Relaxed structures from a DFT study of a Ge dangling bond (backed by three Ge) near the interface of GeO2 on Ge(001)

They can include metastable forms and reference structures, such as a clean host or a free molecule. Learned potentials proposed many of the starting structures, and made any amorphous part.

A reaction's end (Ge124H8NO63, net moment 1 μB), relaxed in r2SCAN:
196
Lattice="11.3532 0 0 0 11.3532 0 0.4811 -0.3806 28.5721" pbc="T T T"
O 10.791 10.012 0.004
H 0.234 5.305 0.132
H 4.538 9.411 0.129
O 4.896 5.036 0.276
O 5.731 0.533 0.532
H 10.484 6.371 0.613
O 8.695 8.163 0.813
O 3.168 2.876 0.852
N 11.123 5.659 0.967
Ge 1.895 7.699 0.965
Ge 7.179 1.272 1.275
Ge 1.991 1.665 1.437
Ge 9.854 9.42 1.395
Ge 3.874 9.218 1.474
Ge 4.313 4.014 1.603
H 2.443 6.289 1.571
Ge 10.058 4.291 1.652
Ge 7.467 7.124 1.662
Ge 8.604 11.144 2.639
Ge 0.247 8.364 2.734
Ge 3.079 11.2 2.719
Ge 0.181 2.713 2.781
Ge 5.963 2.732 2.835
Ge 5.726 8.352 2.862
Ge 3.038 5.447 3.051
Ge 8.677 5.597 3.114
Ge 10.067 1.22 4.105
Ge 4.504 1.25 4.189
Ge 7.208 9.82 4.194
Ge 1.563 9.879 4.177
Ge 1.514 4.081 4.331
Ge 10.244 6.999 4.308
Ge 7.237 4.127 4.376
Ge 4.449 6.919 4.356
Ge 3.036 2.657 5.623
Ge 8.72 2.655 5.633
Ge 2.981 8.421 5.627
Ge 8.704 8.425 5.603
Ge 0.126 11.227 5.618
Ge 5.872 11.229 5.678
Ge 0.19 5.538 5.76
Ge 5.832 5.521 5.789
Ge 1.575 1.275 7.037
Ge 7.291 1.284 7.09
Ge 4.392 4.084 7.122
Ge 10.098 4.095 7.09
Ge 1.619 6.984 7.106
Ge 7.306 6.998 7.065
Ge 4.425 9.804 7.06
Ge 10.08 9.825 7.077
Ge 0.193 2.7 8.486
Ge 5.856 2.691 8.5
Ge 3.013 5.55 8.53
Ge 8.686 5.552 8.467
Ge 0.157 8.389 8.481
Ge 5.86 8.394 8.478
Ge 2.992 11.218 8.451
Ge 8.689 11.233 8.526
Ge 4.401 1.277 9.883
Ge 10.134 1.295 9.923
Ge 1.58 4.122 9.932
Ge 7.269 4.153 9.881
Ge 4.462 6.971 9.918
Ge 10.092 6.957 9.899
Ge 1.6 9.801 9.877
Ge 7.251 9.812 9.928
Ge 0.206 -0.152 11.309
Ge 5.789 -0.13 11.315
Ge 3.021 2.699 11.332
Ge 8.714 2.772 11.282
Ge 5.859 5.531 11.33
Ge 11.505 5.55 11.322
Ge 3.029 8.412 11.3
Ge 8.675 8.375 11.323
Ge 7.213 1.382 12.605
Ge 1.627 1.241 12.746
Ge 1.592 6.994 12.675
Ge 10.134 9.789 12.711
Ge 4.423 4.137 12.758
Ge 10.11 4.146 12.779
Ge 7.255 6.953 12.751
Ge 4.394 9.819 12.794
Ge 8.637 -0.05 13.912
Ge 11.57 2.668 14.115
Ge 2.969 5.587 14.105
Ge 5.855 2.715 14.161
Ge 8.699 5.596 14.198
Ge 5.803 8.355 14.16
Ge 11.58 8.367 14.159
Ge 2.999 -0.132 14.29
Ge 7.329 9.847 15.333
Ge 10.063 1.23 15.408
Ge 1.626 4.111 15.511
Ge 7.26 4.165 15.579
Ge 4.291 7.008 15.611
Ge 10.191 6.953 15.626
Ge 4.531 1.249 15.656
Ge 1.555 9.768 15.734
Ge 9.18 8.954 16.608
Ge 8.915 2.857 16.798
Ge 10.911 10.77 16.771
Ge 3.347 3.025 16.899
Ge 11.351 5.223 16.94
Ge 5.647 5.462 16.895
Ge 6.022 11.108 16.906
Ge 2.944 8.358 17.242
O 10.083 4.054 17.327
O 4.516 4.228 17.512
H 6.89 0.586 17.847
O 6.365 6.459 18.194
O 8.402 8.888 18.218
H 0.57 5.496 18.31
O 10.856 0.151 18.412
O 8.406 2.162 18.358
O 2.53 2.47 18.375
O 2.079 7.284 18.45
Ge 4.654 9.721 18.362
O 3.898 -0.233 19.173
O 10.623 7.41 19.269
O 1.145 9.57 19.499
O 6.687 3.944 19.572
O 5.476 8.777 19.633
Ge 0.941 7.845 19.673
Ge 9.209 8.393 19.683
Ge 8.197 3.063 19.831
Ge 6.346 7.266 19.752
Ge 11.209 10.686 19.91
Ge 2.619 3.047 20.015
O 9.599 4.028 20.189
O 3.758 4.362 20.197
O 1.072 3.721 20.417
O 7.945 7.501 20.468
O 9.837 9.783 20.559
Ge 5.421 4.475 20.687
Ge 3.98 0.273 20.829
O 0.523 0.458 21.025
O 5.649 6.184 20.96
O 3.086 1.747 21.08
O 7.986 1.997 21.198
O 5.642 0.615 21.277
Ge 10.928 3.795 21.302
O 1.222 7.41 21.34
O 3.453 10.29 21.804
Ge 6.475 1.931 22.063
O 5.636 3.477 22.114
O 10.88 5.247 22.232
O 10.646 2.484 22.41
O 5.714 8.527 22.481
Ge 11.512 0.985 22.65
Ge 0.415 6.651 22.708
Ge 4.39 9.546 23.07
O 10.519 -0.208 23.425
O 1.657 1.142 23.524
O 10.456 7.537 23.515
O 7.704 6.479 23.555
Ge 6.129 7.251 23.636
O 6.755 1.652 23.744
H 4.106 3.346 23.729
O 1.705 6.214 23.797
O 4.718 6.187 23.779
O 3.201 3.616 23.929
O 3.183 8.608 23.898
O 4.965 10.839 24.105
Ge 3.213 6.919 24.365
O 7.947 10.527 24.356
Ge 9.209 6.744 24.493
Ge 6.503 0.138 24.577
Ge 2.13 2.435 24.614
Ge 9.48 -0.06 24.833
O 0.641 3.312 24.829
O 9.85 5.213 25.058
O 6.04 8.256 25.086
H 9.315 1.368 25.303
Ge 11.106 4.343 25.906
O 8.734 7.693 25.902
O 2.902 1.681 25.998
O 3.126 6.833 26.107
O 10.042 10.256 26.121
O 6.413 0.631 26.252
O 11.78 7.965 26.333
O 1.528 10.506 26.275
Ge 7.088 8.007 26.446
O 0.882 5.296 26.846
Ge 11.475 9.618 26.832
O 10.364 3.131 26.934
Ge 2.642 0.278 27.001
Ge 1.646 6.898 27.069
O 6.431 6.583 27.208
O 6.888 9.437 27.433
O 4.13 10.762 27.362
Ge 5.881 10.896 27.502
O 7.95 4.229 27.733
Ge 9.25 3.175 28.298
O 1.809 0.737 28.471
O 8.579 1.541 28.473
Ge 6.911 5.449 28.459

A reaction's end (Ge124H8NO63, net moment 1 μB), relaxed in HSE06:
196
Lattice="11.3532 0 0 0 11.3532 0 0.4811 -0.3806 28.5721" pbc="T T T"
O 4.999 4.859 0.193
H 4.425 9.382 0.189
O 5.731 0.48 0.569
H 10.155 6.48 0.803
O 3.14 2.878 0.875
N 10.802 5.689 0.906
O 8.789 8.044 0.918
Ge 7.128 1.292 1.31
Ge 2.135 7.529 1.269
Ge 9.844 9.438 1.391
Ge 1.993 1.663 1.483
H 0.199 5.993 1.522
Ge 4.26 4.058 1.587
Ge 3.93 9.244 1.615
Ge 9.879 4.152 1.705
Ge 7.458 7.095 1.726
Ge 0.282 8.419 2.747
Ge 8.601 11.172 2.656
Ge 0.201 2.747 2.802
Ge 2.946 5.695 2.8
Ge 3.076 11.232 2.789
Ge 5.897 2.769 2.86
Ge 5.795 8.395 2.93
Ge 8.627 5.576 3.198
Ge 10.065 1.253 4.117
Ge 4.491 1.283 4.239
Ge 1.566 4.227 4.236
Ge 1.562 9.91 4.227
Ge 7.234 9.873 4.245
Ge 4.428 6.927 4.321
Ge 10.234 7.045 4.306
Ge 7.185 4.107 4.439
Ge 3.021 2.747 5.589
Ge 2.991 8.437 5.624
Ge 8.701 8.457 5.625
Ge 0.115 11.27 5.64
Ge 8.715 2.667 5.654
Ge 0.205 5.587 5.735
Ge 5.87 11.265 5.71
Ge 5.788 5.551 5.795
Ge 1.569 1.349 7.016
Ge 7.295 1.306 7.12
Ge 4.372 4.116 7.143
Ge 10.107 4.137 7.07
Ge 1.621 7.019 7.109
Ge 7.281 7.028 7.058
Ge 4.419 9.83 7.065
Ge 10.083 9.852 7.096
Ge 2.985 -0.08 8.428
Ge 8.681 5.588 8.447
Ge 8.689 -0.101 8.544
Ge 0.187 2.743 8.484
Ge 5.852 2.725 8.505
Ge 3.002 5.585 8.542
Ge 0.165 8.423 8.486
Ge 5.853 8.423 8.483
Ge 4.397 1.308 9.88
Ge 10.134 1.33 9.921
Ge 1.573 4.155 9.938
Ge 7.27 4.19 9.872
Ge 4.455 7.004 9.922
Ge 10.088 6.989 9.89
Ge 1.603 9.847 9.866
Ge 7.245 9.834 9.936
Ge 0.207 -0.116 11.303
Ge 5.779 -0.105 11.311
Ge 3.02 2.73 11.329
Ge 8.711 2.805 11.273
Ge 5.855 5.562 11.323
Ge 11.496 5.582 11.318
Ge 8.673 8.399 11.324
Ge 3.029 8.457 11.294
Ge 7.205 1.411 12.588
Ge 1.631 1.268 12.741
Ge 1.594 7.026 12.661
Ge 7.245 6.981 12.746
Ge 10.136 9.818 12.702
Ge 4.424 4.166 12.755
Ge 10.105 4.175 12.771
Ge 4.387 9.851 12.798
Ge 8.631 -0.019 13.89
Ge 11.575 2.7 14.099
Ge 2.968 5.618 14.1
Ge 11.586 8.396 14.143
Ge 5.851 2.733 14.152
Ge 8.685 5.617 14.182
Ge 5.792 8.381 14.157
Ge 2.996 -0.1 14.292
Ge 7.32 9.879 15.311
Ge 10.064 1.261 15.374
Ge 1.628 4.134 15.504
Ge 7.258 4.177 15.566
Ge 4.285 7.035 15.619
Ge 10.187 6.977 15.584
Ge 4.525 1.281 15.662
Ge 1.558 9.789 15.727
Ge 9.175 8.97 16.564
Ge 10.897 10.785 16.722
Ge 8.933 2.885 16.78
Ge 6.029 -0.215 16.9
Ge 3.341 3.052 16.914
Ge 11.346 5.263 16.907
Ge 5.646 5.47 16.879
O 10.084 4.098 17.299
Ge 2.952 8.405 17.26
O 4.5 4.266 17.506
H 6.911 0.624 17.822
O 6.405 6.428 18.171
O 8.411 8.867 18.171
O 8.432 2.159 18.321
H 0.578 5.596 18.259
O 10.827 0.16 18.353
O 2.537 2.492 18.388
Ge 4.692 9.736 18.37
O 2.089 7.4 18.517
O 3.969 -0.25 19.233
O 10.661 7.492 19.277
O 6.741 3.913 19.57
Ge 9.204 8.411 19.648
O 5.504 8.739 19.596
O 1.12 9.688 19.605
Ge 6.37 7.234 19.72
Ge 0.949 7.96 19.73
Ge 8.234 3.014 19.817
Ge 11.124 10.763 19.887
Ge 2.629 2.997 20.049
O 9.646 3.962 20.159
O 3.85 4.216 20.268
O 7.964 7.488 20.425
O 1.129 3.759 20.466
O 9.764 9.833 20.501
Ge 5.506 4.435 20.71
Ge 3.99 0.252 20.887
O 5.668 6.157 20.918
O 11.625 0.638 20.973
O 2.939 1.62 21.063
O 8.024 1.927 21.162
O 5.612 0.696 21.343
Ge 10.959 3.845 21.292
O 1.2 7.535 21.4
O 3.514 10.252 21.861
Ge 6.558 1.936 22.107
O 10.861 5.36 22.106
O 5.86 3.536 22.162
O 10.701 2.652 22.526
O 5.725 8.461 22.528
Ge 11.332 1.036 22.639
Ge 0.42 6.683 22.72
Ge 4.434 9.505 23.128
O 10.201 -0.102 23.268
O 1.405 0.98 23.638
O 7.73 6.426 23.597
O 10.481 7.504 23.614
O 3.389 2.965 23.687
O 1.745 6.188 23.74
Ge 6.143 7.172 23.657
O 6.916 1.572 23.756
O 4.715 6.124 23.779
O 3.24 8.579 23.993
O 5.017 10.803 24.14
H 3.988 3.541 24.169
Ge 3.225 6.88 24.379
Ge 9.228 6.681 24.547
O 7.91 10.414 24.535
Ge 6.532 0.122 24.633
Ge 2.115 2.239 24.611
Ge 9.509 -0.262 24.866
O 0.843 3.402 24.86
O 9.952 5.171 25.07
O 6.023 8.15 25.114
H 9.479 1.045 25.631
O 10.294 9.805 25.716
Ge 11.163 4.263 25.933
O 8.693 7.541 25.985
O 2.808 1.575 26.067
O 3.154 6.6 26.094
O 6.381 0.643 26.292
O 1.584 10.354 26.384
Ge 7.063 7.965 26.479
O 0.57 7.768 26.67
O 10.36 3.032 26.901
Ge 11.528 9.446 26.858
O 0.854 5.138 27.05
Ge 2.641 0.177 27.082
O 6.369 6.618 27.327
Ge 1.835 6.669 27.262
O 6.888 9.425 27.42
O 4.154 10.71 27.396
Ge 5.891 10.88 27.53
O 8.072 4.36 27.684
Ge 9.213 3.146 28.226
O 8.465 1.577 28.47
H 11.685 5.104 28.526
Ge 6.924 5.435 28.483
O 10.957 9.778 28.478
O 1.828 0.637 28.553

A reaction's end (Ge124H8NO63, net moment 1 μB), relaxed in HSE06:
196
Lattice="11.3532 0 0 0 11.3532 0 0.4811 -0.3806 28.5721" pbc="T T T"
O 8.101 1.958 0.021
H 0.446 5.256 0.206
O 4.941 5.001 0.299
H 4.26 9.332 0.253
O 5.796 0.445 0.566
H 10.761 6.389 0.677
O 3.16 2.9 0.939
O 8.745 8.16 0.888
N 11.327 5.621 1.028
Ge 7.166 1.271 1.352
Ge 9.915 9.406 1.429
Ge 2.008 1.673 1.515
Ge 4.287 4.075 1.653
Ge 10.16 4.317 1.658
Ge 7.503 7.135 1.711
Ge 3.913 9.216 1.728
Ge 2.124 7.476 1.785
Ge 8.66 11.166 2.68
Ge 3.079 11.236 2.844
Ge 0.222 2.74 2.854
Ge 5.931 2.757 2.885
Ge 3.025 5.613 3.032
Ge 0.226 8.422 2.959
Ge 5.836 8.386 2.974
Ge 8.737 5.6 3.124
Ge 10.103 1.25 4.163
Ge 4.514 1.286 4.279
Ge 1.571 4.168 4.345
Ge 1.574 9.946 4.324
Ge 7.283 9.864 4.276
Ge 7.277 4.138 4.393
Ge 4.517 6.932 4.431
Ge 10.215 7.015 4.426
Ge 0.135 -0.058 5.726
Ge 3.052 2.724 5.67
Ge 8.743 2.679 5.673
Ge 3.027 8.444 5.682
Ge 8.713 8.455 5.707
Ge 5.906 11.261 5.736
Ge 5.891 5.533 5.838
Ge 0.223 5.563 5.815
Ge 1.601 1.348 7.097
Ge 7.322 1.315 7.142
Ge 10.123 4.119 7.134
Ge 7.319 7.023 7.137
Ge 4.455 9.833 7.112
Ge 4.431 4.115 7.17
Ge 1.651 7.016 7.153
Ge 10.106 9.854 7.154
Ge 3.017 -0.092 8.485
Ge 0.208 2.74 8.548
Ge 5.882 2.716 8.546
Ge 8.715 5.579 8.513
Ge 0.19 8.416 8.532
Ge 5.872 8.418 8.535
Ge 8.707 -0.092 8.583
Ge 3.042 5.578 8.57
Ge 4.425 1.305 9.922
Ge 7.291 4.182 9.919
Ge 10.12 6.983 9.939
Ge 1.626 9.839 9.912
Ge 10.153 1.323 9.971
Ge 1.604 4.16 9.973
Ge 4.476 6.998 9.966
Ge 7.268 9.836 9.971
Ge 0.224 -0.127 11.347
Ge 5.803 -0.11 11.349
Ge 8.733 2.802 11.317
Ge 3.044 8.444 11.334
Ge 3.037 2.725 11.36
Ge 5.875 5.554 11.365
Ge 11.526 5.578 11.361
Ge 8.695 8.397 11.353
Ge 7.229 1.406 12.623
Ge 1.608 7.024 12.705
Ge 10.149 9.807 12.739
Ge 1.645 1.268 12.773
Ge 4.435 4.157 12.783
Ge 10.129 4.173 12.81
Ge 7.275 6.976 12.776
Ge 4.408 9.845 12.824
Ge 8.651 -0.026 13.925
Ge 11.587 2.692 14.139
Ge 2.981 5.608 14.126
Ge 5.864 2.726 14.171
Ge 8.712 5.619 14.22
Ge 5.819 8.376 14.175
Ge 11.588 8.387 14.184
Ge 3.01 -0.106 14.309
Ge 7.333 9.878 15.34
Ge 10.075 1.253 15.417
Ge 1.635 4.137 15.536
Ge 7.262 4.177 15.575
Ge 4.31 7.029 15.619
Ge 4.543 1.268 15.671
Ge 10.199 6.975 15.65
Ge 1.558 9.798 15.739
Ge 9.185 8.986 16.606
Ge 8.908 2.868 16.793
Ge 10.919 10.796 16.783
Ge 3.36 3.041 16.905
Ge 5.657 5.466 16.891
Ge 6.018 11.116 16.926
Ge 11.344 5.234 16.962
Ge 2.941 8.373 17.22
O 10.064 4.074 17.306
O 4.52 4.248 17.508
H 6.88 0.586 17.878
O 6.417 6.414 18.194
O 8.39 8.929 18.204
O 8.377 2.146 18.329
H 0.55 5.469 18.346
O 10.876 0.158 18.429
O 2.567 2.464 18.379
O 2.045 7.284 18.381
Ge 4.645 9.713 18.362
O 10.589 7.434 19.193
O 3.902 11.088 19.207
O 1.132 9.548 19.468
O 6.685 3.9 19.596
Ge 0.907 7.829 19.601
O 5.458 8.723 19.594
Ge 6.355 7.239 19.731
Ge 9.191 8.409 19.653
Ge 8.183 3.005 19.823
Ge 11.22 10.669 19.909
Ge 2.633 3.027 20.018
O 9.611 3.927 20.154
O 3.776 4.327 20.222
O 1.08 3.68 20.412
O 7.944 7.509 20.441
O 9.841 9.773 20.539
Ge 5.435 4.447 20.706
Ge 3.979 0.255 20.851
O 5.674 6.157 20.94
O 0.549 0.376 21.067
O 3.081 1.723 21.076
O 7.974 1.954 21.197
O 5.629 0.606 21.308
Ge 10.928 3.722 21.273
O 1.147 7.366 21.259
O 3.46 10.293 21.847
Ge 6.48 1.907 22.083
O 5.661 3.456 22.13
O 10.839 5.183 22.175
O 10.669 2.418 22.385
O 5.707 8.513 22.465
Ge 11.709 6.599 22.62
Ge 11.529 0.929 22.674
Ge 4.397 9.519 23.086
O 10.534 -0.238 23.475
O 1.668 1.099 23.55
O 7.668 6.422 23.473
O 10.41 7.454 23.462
O 4.696 6.122 23.64
Ge 6.102 7.19 23.561
O 1.679 6.165 23.655
O 6.748 1.61 23.761
H 4.096 3.313 23.872
O 3.194 8.541 23.865
O 3.181 3.567 24.018
Ge 3.195 6.832 24.22
O 4.991 10.77 24.153
Ge 9.153 6.671 24.425
O 7.952 10.501 24.393
Ge 6.512 0.108 24.609
Ge 2.1 2.376 24.663
O 0.589 3.223 24.819
Ge 9.483 -0.09 24.868
O 9.745 5.114 24.963
O 5.984 8.12 25.051
H 9.296 1.343 25.316
Ge 10.971 4.232 25.833
O 8.678 7.636 25.819
O 3.043 6.64 25.94
O 2.842 1.648 26.067
O 11.761 7.975 26.163
O 10.061 10.281 26.189
O 6.427 0.587 26.284
O 1.56 10.462 26.349
Ge 7.043 7.938 26.404
O 0.664 5.256 26.772
Ge 1.529 6.782 26.793
Ge 11.491 9.571 26.83
O 10.264 3.041 26.89
Ge 2.646 0.246 27.083
O 6.445 6.531 27.219
O 6.804 9.35 27.401
O 4.149 10.764 27.423
Ge 5.897 10.856 27.535
O 8.012 4.268 27.825
Ge 9.284 3.176 28.342
H 1.926 7.058 28.257
Ge 6.925 5.459 28.509
O 1.839 0.706 28.559
O 11.338 9.467 28.569
